Task: estimate the r2SCAN result for CuGaO3 (Pna21).
Answer: D_calc 6.03 g/cm^3, signed distance to the hull of all other phases (positive above) 96 meV per atom and cohesive energy 4.31 eV per atom

Task: estimate the PBEsol result for the (101) face of FeCoB (Fmmm).
Answer: WF 4.6 eV

Task: estimate the r2SCAN result for Ba3NiPd5 (P-3m1).
Answer: magnetic moment 0.0 μ_B/atom

Task: estimate the r2SCAN result for the (10-10) surface of Ti2Nb7MoTe12S4 (P-6m2).
Answer: surface energy γ 0.7 J/m2